GaN, manganese–vacancy defect pair (Mn<sub>Ga</sub>–v<sub>Ga</sub>), charge -2, spin 3/2, about Cs symmetry, nucleus: Ga with 4 N at 1.85 to 1.98 Å, 3.17 Å from the atom with the most spin, mean of 2 alike; PBEsol on HSE06 geometries (remark: may be spin-contaminated; the isotropic part lacks core polarization); isotropic hyperfine parameter a(⁶⁹Ga) 25.3 MHz; dipolar hyperfine coupling T(⁶⁹Ga) (A∥ = A<sub>iso</sub> + 2T) 1.59 MHz
β-Si3N4(0001) with 6.0 OH and 6.0 NH per nm², etch step (*N)2Si(OH)2 + H2O(g) → (*N)Si(OH)3 + *NH (H2O breaking the Si-N back bond; once the site has reacted with 1 H2O; the site also has a dative bond to *NH2), 1.50 nm² cell; r²SCAN+rVV10 (remark: not checked against measurements; includes the relief of any strain from the step before; other bonds change too; the surface is metastable, as it has a lower form); reaction energy from separated reactants to product -1.75 eV
amorphous In-Ga oxide (In:Ga = 1:5), Ga atom (bonded to 4 O at 1.81 to 1.90 Å), defect-free, quenched sample 4; r²SCAN with semicore states (remark: such values missed their lab check; a learned potential made the glass); gallium-71 quadrupolar coupling C_Q 17.9 MHz
low-cristobalite SiO<sub>2</sub> (101) facet terminated by single silanols at 4.9/nm², I atom (in HIOSb; bonded to Sb; accepting an H bond from O) of the adsorbed product of the step O-SbI2* + H2O → O-SbI(OH)* + HI (earlier: SbI3 binds at O-H and loses I as HI), coverage 0.61 × 10¹⁴ cm⁻²; r²SCAN ΔSCF on r²SCAN+rVV10 geometries (remark: not checked against measurements; the product may have lower forms); initial-state term of ΔE<sub>B</sub>(I 3d5/2) relative to I attached to Sb in SbI<sub>3</sub> gas 0.28 eV
interstitial oxygen close to the interface of SiO<sub>2</sub> with the (11-20) face of 4H-SiC, 7.4 Å deep in the 4H-SiC at interface 2, 0 charge state bonded to 1 C + 1 Si, -2 charge state bonded to 4 Si; HSE06 (remark: one site in one model; one charge is only metastable; this method missed its lab check); vertical -1 → 0 trap level referenced to the VBM of 4H-SiC 3.21 eV; E<sub>relax</sub> after vertical transition (-1 → 0) 0.31 eV; 1D configuration coordinate offset ΔQ, charge states 0/-1 0.9 amu^½ Å
bare Ge(100), with buckled dimers (p(2×2)), Al atom (bonded to 2 C and Cl, and to Ge of the surface) of intact adsorbed AlMe2Cl, coverage 0.78 per nm²; PBEsol ΔSCF on r²SCAN+rVV10 geometries (remark: not checked against measurements; at best metastable, as a reacted form is lower); Al 2p3/2 binding energy shift relative to Al bonded to 2 C and Cl in gas-phase AlMe2Cl -2.78 eV
amorphous indium gallium zinc oxide with an atomic ratio of In:Ga:Zn = 1:2:1, O atom (bonded to 1 In and 2 Ga; 2.74 Å from the defect) at an O vacancy (charge 0; the missing O was bonded to 2 In, 1 Ga and 1 Zn; nearest metals Zn at 1.7 Å, In at 2.1 Å, In at 2.1 Å, Ga at 2.5 Å and In at 3.3 Å); r2SCAN (remark: not checked against measurements; a learned potential made the glass; with the core hole its sign may differ); initial-state O 1s core-level binding energy shift relative to the O average in the defect-free film 0.37 eV; ΔE<sub>B</sub>(O 1s, initial state) with respect to the same site in the defect-free cell 0.29 eV
RuSi (Pm-3m), helium interstitial, p(He) = 1 bar, compound formation neglected; r2SCAN (remark: not checked against measurements); log10 of the helium solubility (atoms per host atom) at 100 °C -89.2; log10 of the helium solubility (atoms per host atom) at 400 °C -52.1; log10 of the helium solubility (atoms per host atom) at 800 °C -34.9
lone Co adatom on two epitaxial W monolayers strained to the in-plane lattice of the underlying Mo(110); transition-state theory on PBEsol with r²SCAN+rVV10's prefactor (remark: not checked against measurements; functionals disagree on its spin; the added element's arrangement is assumed); per-path rate constant for hopping in the lowest-barrier direction at 25 °C 37 s⁻¹; per-path rate constant for hopping in the lowest-barrier direction at 100 °C 5600 s⁻¹; per-path rate constant for hopping in the lowest-barrier direction at 250 °C 1.7e+06 s⁻¹; per-path rate constant for hopping in the lowest-barrier direction at 400 °C 4.2e+07 s⁻¹
clean tetragonal W<sub>2</sub>N(001) with the β-Mo<sub>2</sub>N structure, ordered monolayer of the amine C8H19N (R-NH2 → RNH2*, R = octyl); optB88-vdW on rev-vdW-DF2 geometries (remark: this kind of calculation missed its lab check); grafting density that minimizes the energy per molecule (candidates 3.64 and 5.46) 3.64 molecules/nm²
AlN, gallium–vacancy defect pair (Ga<sub>Al</sub>–v<sub>N</sub>), total magnetic moment 0 μB for q = +3 and 1 μB for q = +2; r2SCAN (remark: this method missed its lab check); E(3+/2+) - E<sub>VBM</sub> 0.20 eV; E<sub>CBM</sub> - E(3+/2+) 4.71 eV
an N dangling bond (backed by two Si) with added H near the interface of Si3N4 on Si(001), 3.3 Å into the amorphous Si3N4 from interface 2; r2SCAN (remark: one site in one model; this method missed its lab check); N–H interatomic distance, q = 0 1.016 Å; N-H stretch harmonic vibrational frequency in the 0 charge state 3421 cm^-1; N-H stretch wavenumber with anharmonic correction, charge 0 3223 cm^-1; harmonic N-D stretch wavenumber at charge state 0 2499 cm^-1; anharmonic ν(N-D), q = 0 2394 cm^-1
rutile SnO<sub>2</sub> (P4<sub>2</sub>/mnm), substitutional iron impurity at the tin site, total magnetic moment 3 μB for q = +1 and 4 μB for q = 0; r²SCAN + one-dimensional multiphonon theory with HSE06 coupling (remark: a lower electronic state was found; from an extrapolated curve; other routes probably dominate; such values missed their lab check badly, and real capture can be far faster); σ<sub>n</sub> (direct multiphonon, 300 K, q = +1) 8.3e-16 cm²
Al(CH<sub>3</sub>)<sub>3</sub>Cl(ads) on Rh(100); optB88-vdW//rev-vdW-DF2 (remark: the same calculation in rev-vdW-DF2 missed its lab check); formation energy ΔE<sub>f</sub> with respect to solid aluminum and gaseous CH<sub>4</sub>, HCl and H<sub>2</sub> -0.73 eV
Ge diffusing along the Σ11 (113)[1-10] STGB of fcc Cu; RPBE (remark: the same calculation in r2SCAN missed its lab check); energy penalty for substitutional occupancy by Ge relative to its most stable state there 0.00 eV; energy of the Ge–vacancy complex on Cu sites above the most stable Ge configuration there 0.69 eV
excess Zn atom in non-crystalline Ru<sub>70</sub>Ta<sub>30</sub>, starting positions at the largest voids, after relaxation, mean over sites; RPBE on r²SCAN geometries (remark: the same calculation in r2SCAN missed its lab check; a learned potential made the glass; some hops end in hardly any well; other atoms move most in some hops; single hops understate the barrier to diffusion); lowest single-hop migration barrier 1.31 eV
Ta<sub>2</sub>N (P-31m), interstitial gallium (Ga<sub>i</sub>) diffusion; optB86b-vdW on r²SCAN geometries (remark: not checked against measurements); migration energy in the (001) plane 1.55 eV; activation energy for migration in three dimensions 3.00 eV; dissolution energy of Ga at the rate-limiting saddle point (reference: bulk gallium) 6.91 eV; E<sub>int</sub> − E<sub>min</sub>, with E<sub>int</sub> for the true interstitial and E<sub>min</sub> for the lowest-energy form, on a host site 0.25 eV; direct interstitial hopping barrier (no intermediate substitutional configuration) 1.30 eV
Mn substituting for Ni at the Σ9 (221)[1-10] symmetric tilt grain boundary in CsCl-type NiAl, 4.06 solute atoms per nm²; PBEsol + Landauer transport (remark: the same calculation in r2SCAN missed its lab check on pure metals' clean boundaries; a lower structure may exist; the functionals differ widely on the added resistance; what a magnetic solute adds depends strongly on the functional; may not be converged); increase in resistance-area product over the clean boundary 0.070 fΩ m²; ASR (area-specific resistance) 1.13 fΩ m²; mean electron reflectance 54.7 %; areal Landauer conductance 0.4822 ×10¹⁵ S/m²
amorphous indium gallium zinc oxide with an atomic ratio of In:Ga:Zn = 10:1:1, Zn atom (bonded to 5 O at 1.90 to 2.23 Å), undefected host, quenched structure no. 5; r²SCAN with semicore states (remark: such values missed their lab check; a learned potential made the glass); ⁶⁷Zn quadrupolar coupling constant C_Q -18.2 MHz
Be/Ge co-substituted wurtzite GaN with cation-site fractions of 25% Be and 25% Ge, zero pressure, one Ga<sub>24</sub>Be<sub>12</sub>Ge<sub>12</sub>N<sub>48</sub> SQS; HSE06 (remark: not checked against measurements); a 3.083 Å; c 5.013 Å
clean p(2×2)-reconstructed Si<sub>0.5</sub>Ge<sub>0.5</sub>(100) surface with asymmetric dimers, Cl atom (in CH3AlCl; bonded to Al, and to Si of the surface) of reacted AlMe2Cl (split into CH3AlCl (on Ge and Si) and CH3 (on Si)), coverage 0.82 × 10¹⁴ cm⁻²; HSE06 ΔSCF on r²SCAN+rVV10 geometries (remark: not checked against measurements; one random arrangement of the alloy; other products may be lower); Cl 2p3/2 CLS relative to Cl bonded to Al in gas-phase dimethylaluminium chloride -0.42 eV
ordered Hf<sub>0.5</sub>Zr<sub>0.5</sub>O<sub>2</sub> (Pc), strontium–titanium defect pair (Sr<sub>Hf</sub>–Ti<sub>Hf</sub>), chemically ordered alloy, most stable configuration at every charge state; HSE06 (remark: the pair may not be bound; the supercell may bias an open shell's anisotropy; not checked against measurements); CTL (-2/-3) referenced to the valence band edge, cell volume changed hydrostatically by -1.5% 4.322 eV; CTL (-2/-3) referenced to the valence band edge, cell volume changed hydrostatically by +1.5% 4.178 eV; thermodynamic transition level ε(-2/-3) relative to the valence band maximum under -2% biaxial strain in the (001) plane 4.345 eV; thermodynamic transition level ε(-2/-3) relative to the valence band maximum under +2% biaxial strain in the (001) plane 4.193 eV; ε(-2/-3) − E<sub>VBM</sub> under [100] uniaxial stress at -1% strain 4.226 eV; ε(-2/-3) − E<sub>VBM</sub> under [100] uniaxial stress at +1% strain 4.254 eV
nitrogen dangling bond with two Si neighbours and one Al neighbour plus an added H atom, near the interface of Si<sub>3</sub>N<sub>4</sub> grown on the polar faces of Al<sub>0.25</sub>Ga<sub>0.75</sub>N, 1.1 Å into amorphous Si<sub>3</sub>N<sub>4</sub> from interface 1 (metal-polar Al<sub>0.25</sub>Ga<sub>0.75</sub>N(0001)/Si<sub>3</sub>N<sub>4</sub>); r2SCAN (remark: one site in one model; this method missed its lab check); N–H interatomic distance, q = 0 1.034 Å; N-H stretch harmonic vibrational frequency in the 0 charge state 3246 cm^-1; N-H stretch wavenumber with anharmonic correction, charge 0 3075 cm^-1; harmonic N-D stretch wavenumber at charge state 0 2372 cm^-1; anharmonic ν(N-D), q = 0 2280 cm^-1
bixbyite In2O3 (Ia-3), Ba on In's site, S6-symmetric In site, charge -1, no free-carrier scattering, 1e20 defects/cm³; r²SCAN + T-matrix and Boltzmann transport (remark: this method missed its lab check on dopants that give free carriers; the defect's scattering is probably a little low); lattice thermal conductivity at 300 K with a boundary scattering length of 20 nm 3.35 W m⁻¹ K⁻¹; lattice thermal conductivity at 300 K with a boundary scattering length of 100 nm 5.14 W m⁻¹ K⁻¹; lattice thermal conductivity at 300 K with a boundary scattering length of 1000 nm 7.97 W m⁻¹ K⁻¹